Computed values

DD-PBE0 on HSE06 geometries run on ZnGaInO4 [P2/m], point defect N_O, Ga and Zn ordered in rows, charge 0, spin 1/2, on the O site with 2 Ga and 2 Zn at a mean 2.03 Å, about Cs symmetry, nucleus: Ga with 4 O at 1.87 to 2.20 Å and 1 N at 1.92 Å, 1.92 Å from the atom with the most spin, mean of 2 alike (remark: the isotropic part lacks core polarization) finished: Fermi contact term for ⁶⁹Ga = -123 MHz, ⁶⁹Ga anisotropic hyperfine parameter b (A∥ = a + 2b) = 1.56 MHz
HSE06 run on GaN, nearest-neighbor Va_N–Fe_Ga pair, charge +1, spin 5/2, about Cs symmetry, nucleus: Ga with 4 N at 1.94 to 1.95 Å, 3.19 Å from the atom with the most spin, mean of 2 alike (remark: the isotropic part lacks core polarization) finished: Fermi contact term for ⁶⁹Ga = 8.11 MHz, ⁶⁹Ga anisotropic hyperfine parameter b (A∥ = a + 2b) = 1.24 MHz
HSE06 run on beta-Ga2O3 [C2/m], Cr on Ga's site, charge +2, spin 1/2, on the Ga site with 4 O at a mean 1.84 Å, about Cs symmetry, nucleus: Ga with 6 O at 1.91 to 2.14 Å, 3.4 Å from the atom with the most spin, mean of 2 alike (remark: the isotropic part lacks core polarization) finished: Fermi contact term for ⁶⁹Ga = 8.89 MHz, ⁶⁹Ga anisotropic hyperfine parameter b (A∥ = a + 2b) = 0.45 MHz